Simulation summary

Compound & Symmetry & Case & Method & Remark & Result \\
\hline
C$_{26}$H$_{18}$Se$_{2}$ & P-1 & pressurized to 2 GPa & HSE06+D3 & doubtful & harmonic average of the effective mass of holes over crystal directions 2.793 m0 \\
AgGaTe$_{2}$ & I-42d & (001) biaxial strain, ε = +1.5% & MS-PBEl & - & harmonic average of the effective mass of holes over crystal directions 0.118 m0 \\
SnSiO4 & P312 & -1.5% biaxial strain in the (0001) plane & SCAN+rVV10 & doubtful: the cell's symmetry or starting geometry may have kept it from a lower structure & harmonic average of the effective mass of holes over crystal directions 1.491 m0 \\
CsO$_{8}$Sb$_{2}$Ta & C2/m & - & LAK & doubtful & harmonic average of the effective mass of holes over crystal directions 2.564 m0 \\
Li3GaH6 & C2/m & - & MS2 & - & harmonic average of the effective mass of holes over crystal directions 0.458 m0 \\
Bi2TeO6 & Aea2 & +1.5% biaxial strain in the (001) plane, other dimensions held & DFT (PBEsol) & - & harmonic average of the effective mass of holes over crystal directions 2.792 m0; E(ε) − E(0) 3.948 meV per atom; avg. in-plane stress (+ = tension) 3.456 GPa \\
As$_{4}$IrRh$_{3}$Zr$_{4}$ & P-43m & - & DFT-LDA & - & harmonic average of the effective mass of holes over crystal directions 0.352 m0 \\
In$_{6}$O$_{12}$W & R-3 & +1.8% [1-100]/[0001] shear strain & DFT (PBEsol) & - & harmonic average of the effective mass of holes over crystal directions 3.470 m0; E(ε) − E(0) 0.942 meV per atom; shear stress 1.367 GPa \\
CdK$_{2}$O$_{4}$Ti & I-4 & +1.12% [001]/[110] shear strain & mBEEF & doubtful & harmonic average of the effective mass of holes over crystal directions 6.202 m0 \\
NaC$_{9}$H$_{7}$O$_{7}$ & P-1 & - & r²SCAN+D3(BJ) & doubtful & harmonic average of the effective mass of holes over crystal directions 2.442 m0 \\
C$_{4}$H$_{8}$N$_{3}$O$_{4}$P & P1 & pressurized to 3 GPa & rVV10 & doubtful & harmonic average of the effective mass of holes over crystal directions 3.773 m0 \\
GaHg$_{2}$RbTe$_{4}$ & I222 & in the RbHg$_{2}$InTe$_{4}$ lattice & HSE06 hybrid DFT & doubtful & harmonic average of the effective mass of holes over crystal directions 1.360 m0 \\
t-LaO$_{4}$V & - & -1% axial strain in the [100] direction & SOGGA & doubtful & harmonic average of the effective mass of holes over crystal directions 1.425 m0 \\
Ba$_{2}$Lu$_{2}$O$_{5}$ & Ima2 & (100)-plane biaxial strain: +1.5%, cell clamped out of plane & DFT (PBEsol) & doubtful & harmonic average of the effective mass of holes over crystal directions 0.859 m0 \\
GeH$_{4}$ & I-43m & - & HSE06+D3 & doubtful & harmonic average of the effective mass of holes over crystal directions 1.355 m0 \\
La$_{3}$NbO$_{7}$ & Pnma & (100) biaxial strain, ε = -2.4% & r²SCAN+SOC & - & harmonic average of the effective mass of holes over crystal directions 2.174 m0 \\
C$_{8}$H$_{6}$I$_{2}$N$_{2}$ & Pca2$_{1}$ & - & MS-PBEl & - & harmonic average of the effective mass of holes over crystal directions 2.386 m0 \\
AlGaK$_{2}$Se$_{4}$ & P1 & - & DFT (PBEsol) & - & harmonic average of the effective mass of holes over crystal directions 1.042 m0; relative energy vs. the C2 ordering with 100% heteroatomic pairs -0.616 meV per atom \\
C10H16N2O3Te4 & C2/c & - & SCAN+rVV10 & - & harmonic average of the effective mass of holes over crystal directions 3.810 m0 \\
Pt$_{2}$S$_{3}$Se$_{3}$Ti & R3 & - & rev-vdW-DF2 & - & harmonic average of the effective mass of holes over crystal directions 0.952 m0 \\
C$_{12}$H$_{10}$CuN$_{12}$ & P-1 & - & r²SCAN+D4 & - & harmonic average of the effective mass of holes over crystal directions 3.404 m0; maximum local spin moment 0.679 μ_B \\
KAg2PO4 & I-42m & - & DFT (PBEsol) & - & harmonic average of the effective mass of holes over crystal directions 1.090 m0 \\
cotunnite (PbCl2) & Pnma & +2.25% shear strain between [010] and [100] & DFT-LDA & - & harmonic average of the effective mass of holes over crystal directions 2.037 m0 \\
As$_{4}$C$_{2}$O$_{4}$Se$_{3}$ & C2/c & - & DFT-LDA & doubtful & harmonic average of the effective mass of holes over crystal directions 1.053 m0 \\